Ga2SbAs in Pmn21
functional: r2SCAN+rVV10
density: 5.50 g/cm³
energy above competing phases: 42 meV/atom
cohesive energy: 3.26 eV/atom

SiC3 in P63mc, No. 186
functional: r2SCAN, of the electrons alone, at long wavelengths
birefringence: 0.842
refractive index: 2.425

BaCdPF in P4/nmm, No. 129, temperature: 300
functional: r2SCAN meta-GGA
lattice thermal conductivity in its best direction at 300 K by the Boltzmann equation in r2SCAN: 5.00 W/(m K)
mean lattice thermal conductivity with one isotope of each element at 300 K by the Boltzmann equation in r2SCAN: 4.33 W/(m K)
share of the heat-carrying phonons' scattering that is by four-phonon collisions at 300 K by the Boltzmann equation in r2SCAN: 9.8 %
free path beyond which half of the heat is carried at 300 K by the Boltzmann equation in r2SCAN: 31.6 nm
lattice thermal conductivity along a at 300 K by the Boltzmann equation in r2SCAN: 5.00 W/(m K)
lattice thermal conductivity along b at 300 K by the Boltzmann equation in r2SCAN: 5.00 W/(m K)

CuSiP2 in I-42d, No. 122
functional: r2SCAN meta-GGA
density: 3.60 g/cm³
energy above competing phases: 68 meV/atom
cohesive energy: 4.01 eV/atom
states at Fermi level: 0.59 per eV per atom